DFT results

When Os on the Ga site in wurtzite GaN (charge +2, spin 1/2, about Cs symmetry, nucleus: Ga with 4 N at 1.91 to 2.06 Å, 3.17 Å from the atom with the most spin, mean of 2 alike) is calculated with r2SCAN on HSE06 geometries (remark: the isotropic part lacks core polarization; in a test radical the isotropic part was over 25% off the all-electron value), the isotropic ⁶⁹Ga hyperfine coupling a is 58.4 MHz and the axial ⁶⁹Ga hyperfine coupling b (A∥ = a + 2b) is 6.95 MHz.